r2SCAN + Landauer transport run on Mn at the Σ17 (410)[001] symmetric tilt grain boundary in fcc Cu, Cu-site substitution, solute areal density 3.79 nm⁻² (remark: this method missed its lab check on pure metals' clean boundaries; the functionals differ widely on the added resistance; what a magnetic solute adds depends strongly on the functional; may not be converged) finished: specific resistance of one spin channel alone (spin up) = 0.262 fΩ m², specific resistance of one spin channel alone (spin down) = 0.382 fΩ m²
LDA + Landauer transport run on Co at the (11-24)[1-100] symmetric tilt grain boundary in hcp Ru, Ru-site substitution, solute areal density 1.55 nm⁻² (remark: the same calculation in r2SCAN missed its lab check on pure metals' clean boundaries; what a magnetic solute adds depends strongly on the functional; the functionals differ on the solute's moment; may not be converged; its magnetic state is unsure) finished: specific resistance of one spin channel alone (spin up) = 1.45 fΩ m², specific resistance of one spin channel alone (spin down) = 1.45 fΩ m²